Within r²SCAN+rVV10, the reaction O-H* + HfCpCl3 → O-Hf(C5H5)Cl2* + HCl (HfCpCl3 = trichloro(cyclopentadienyl)hafnium) on β-phase Si<sub>3</sub>N<sub>4</sub>(0001) covered by 6.0 OH and 6.0 NH per nm² (1.50 nm² cell) (remark: the slab has a lower form) is found to have a length of the Hf-O bond created by the reaction, measured in the product of 1.92 Å.
Within r²SCAN+rVV10, the reaction O-H* + Hf(NEtMe)4 → O-Hf(NEtMe)3* + HNEtMe (first ligand exchange) on hydroxylated wurtzite ZnO(10-10), with 3.0 terminal OH, 3.0 bridging OH and 3.0 H2O per nm² (1.34 nm² cell) is found to have a Hf-O internuclear distance across the new bond in the optimized product structure of 2.26 Å.
The reaction O-H* + Hf(MeCp)2Me2 → O-Hf(MeCp)2Me* + CH4 (Hf(MeCp)2Me2 = dimethylbis(methylcyclopentadienyl)hafnium) on a-Ta<sub>2</sub>O<sub>5</sub> with an OH site density of 4.7 sites/nm² (1.27 nm² cell) was studied in r²SCAN+rVV10 (remark: one patch of a glass that a learned potential made; the slab has a lower form), where its length of the Hf-O bond created by the reaction, measured in the product equals 2.03 Å.
The reaction O-H* + HfCp(NMe2)3 → O-Hf(C5H5)(NMe2)2* + HNMe2 (first ligand exchange) on hydroxylated monoclinic ZrO2(001), with 7.5 bridging OH per nm² (1.07 nm² cell) was studied in r²SCAN+rVV10, where its post-reaction bond distance R(Hf-O) of the newly formed bond equals 2.24 Å.
The reaction HfCl4 → HfCl3* + Cl* (dissociative adsorption) on Cu<sub>2</sub>O(111) clean surface (1.24 nm² cell) was studied in r²SCAN+rVV10 (remark: the reference surface relaxed to a lower form), where its Hf-O internuclear distance across the new bond in the optimized product structure equals 1.92 Å and its Cl-Cu internuclear distance across the new bond in the optimized product structure equals 2.07 Å.
Within r²SCAN+rVV10, the reaction O-H* + Hf(NMe2)4 → O-Hf(NMe2)3* + HNMe2 (first ligand exchange) on hydroxylated bixbyite In<sub>2</sub>O<sub>3</sub>(111) surface with a bridging OH density of 3.4 nm⁻² (1.78 nm² cell) is found to have a Hf-O internuclear distance across the new bond in the optimized product structure of 2.12 Å.
The reaction O-H* + HfCl4 → O-HfCl3* + HCl (first ligand exchange) on α-cristobalite SiO<sub>2</sub>(101) with 4.9 Q3 silanols (single Si-OH) per nm² (1.63 nm² cell) was studied in r²SCAN+rVV10, where its Hf-O internuclear distance across the new bond in the optimized product structure equals 1.92 Å.
Within r²SCAN+rVV10, the reaction O-H* + HfCp2Me2 → O-Hf(C5H5)Me2* + CpH (HfCp2Me2 = bis(cyclopentadienyl)dimethylhafnium) on a-TiO<sub>2</sub> with an OH site density of 4.1 sites/nm² (1.46 nm² cell) (remark: one patch of a glass that a learned potential made) is found to have a length of the Hf-O bond created by the reaction, measured in the product of 1.95 Å.
Within r²SCAN+rVV10, the reaction O-Hf(NMe2)3* + H2O → O-Hf(NMe2)2(OH)* + HNMe2 (co-reactant's ligand exchange; following O-H* + Hf(NMe2)4 → O-Hf(NMe2)3* + HNMe2; the grafted Hf is bonded to one O and one OH of the surface) on amorphous HfO<sub>2</sub> surface bearing 6.7 OH groups per nm² (1.19 nm² cell) (remark: one patch of a glass that a learned potential made) is found to have a Hf-O internuclear distance across the new bond in the optimized product structure of 2.10 Å.
Within r²SCAN+rVV10, the reaction Hf(MeCp)2Me(OMe) → Hf(MeCp)2(OMe)* + Me* (Hf(MeCp)2Me(OMe) = methoxo(methyl)bis(methylcyclopentadienyl)hafnium) on amorphous MoO3 with 4.1 OH per nm² (a model of molybdenum's native oxide) (1.46 nm² cell) (remark: one patch of a glass that a learned potential made) is found to have a length of the Hf-O bond created by the reaction, measured in the product of 2.09 Å and a length of the C-Mo bond created by the reaction, measured in the product of 2.16 Å.
The reaction O-H* + Hf(MeCp)2Me2 → O-Hf(MeCp)2Me* + CH4 (Hf(MeCp)2Me2 = dimethylbis(methylcyclopentadienyl)hafnium) on a-Al<sub>2</sub>O<sub>3</sub> with an OH site density of 7.2 sites/nm² (2.22 nm² cell) was studied in r²SCAN+rVV10 (remark: one patch of a glass that a learned potential made; the slab has a lower form), where its length of the Hf-O bond created by the reaction, measured in the product equals 1.93 Å.
The reaction O-H* + Hf(NMe2)4 → O-Hf(NMe2)3* + HNMe2 (Hf(NMe2)4 = tetrakis(dimethylamido)hafnium) on amorphous InGaZnO4 with 6.9 OH per nm² (1.16 nm² cell) was studied in r²SCAN+rVV10 (remark: one patch of a glass that a learned potential made; the slab has a lower form), where its length of the Hf-O bond created by the reaction, measured in the product equals 1.89 Å.
Within r²SCAN+rVV10, the reaction Hf(MeCp)2Me(OMe) → Hf(MeCp)2(OMe)* + Me* (Hf(MeCp)2Me(OMe) = methoxo(methyl)bis(methylcyclopentadienyl)hafnium) on W native oxide, modeled as a-WO<sub>3</sub> with 4.1 OH/nm² (1.46 nm² cell) (remark: one patch of a glass that a learned potential made) is found to have a length of the Hf-O bond created by the reaction, measured in the product of 2.06 Å and a length of the C-W bond created by the reaction, measured in the product of 2.15 Å.
Within r²SCAN+rVV10, the reaction O-Hf(NMe2)3* + H2O → O-Hf(NMe2)2(OH)* + HNMe2 (co-reactant's ligand exchange; following O-H* + Hf(NMe2)4 → O-Hf(NMe2)3* + HNMe2; the grafted Hf is bonded to one O and two OH of the surface) on hydroxylated hexagonal La2O3(0001), with 10.0 OH per nm² (1.20 nm² cell) is found to have a Hf-O internuclear distance across the new bond in the optimized product structure of 2.08 Å.
The reaction O-H* + HfCl4 → O-HfCl3* + HCl (first ligand exchange) on TiN(111), with a full layer of O in the places of the next N, and H on one O in three (0.93 nm² cell) was studied in r²SCAN+rVV10, where its Hf-O internuclear distance across the new bond in the optimized product structure equals 2.18 Å.